Simulation summary

Crystal; Space group; Method; Remark; net spin moment [μB per atom]
monoclinic indium monoselenide; -; HSE06+D3; -; 0.0
intermetallic WOs3; P63/mmc; r²SCAN; -; 0.0
Cu2NiSiO4; P2/m; r2SCAN+U; -; 0.0
intermetallic RuInGa2; P42nm; r2SCAN+rVV10; -; 0.0
CsCu3S2 (cesium copper sulfide); P-3m1; r²SCAN; -; 0.0
aluminum antimonide (AlSb); -; HSE06; -; 0.0
AsHfO5Tl; Pna21; r²SCAN; -; 0.0
LaCu2AlTe4 (lanthanum copper aluminum telluride); I-42m; HSE06+D3; -; 0.0
Nb2Si3Sb; P4mm; PBEsol; -; 0.0
Mg4W2O9 (magnesium tungsten oxide); C2/c; r2SCAN+U; the magnetic order is undecided; 0.1
Sn5As6; R-3m; r²SCAN; -; 0.0
KCuO2; Pmmm; r²SCAN; -; 0.0
Na2UF6 (sodium uranium fluoride); P-3; r2SCAN+U; the magnetic order is undecided; 0.0
CaAl2O4; P21; r²SCAN; -; 0.0
potassium hydride (KH); P63/mmc; r²SCAN; -; 0.0
Ta3Te4 (tantalum telluride); P63/m; rev-vdW-DF2; -; 0.0
intermetallic PaAu2Sn; I4/mmm; r²SCAN; -; 0.0
intermetallic Pd3Ga; Pm-3m; r²SCAN; -; 0.0
GeHfSe3; R3m; r2SCAN+rVV10; -; 0.0
Cs2HfO3; Cmce; r²SCAN; -; 0.0
CaPd4Sb4SrTi2; I-4; r²SCAN; -; 0.0
Sn5Te6; R-3m; r²SCAN; -; 0.0
KAlTaN3 (potassium aluminum tantalum nitride); Cc; r2SCAN+rVV10; -; 0.0
MnSb7 (manganese antimonide); R-3m; r²SCAN; -; 0.5
HgO5Si2; Pbcn; r2SCAN0; -; 0.0
pyrochlore lutetium stannate; -; r²SCAN; -; 0.0
Zr3GaB; Pm-3m; r²SCAN; -; 0.0
NaAlTe2; P-1; r²SCAN; -; 0.0
intermetallic Ta2ReAu3; P4/mmm; r²SCAN; -; 0.0
Ag3HgVO4 (silver mercury vanadium oxide); P1; r²SCAN; -; 0.0
Be2GeP4Si; I-4; r²SCAN; -; 0.0
La2MgHfO6; P21/c; HSE06; -; 0.0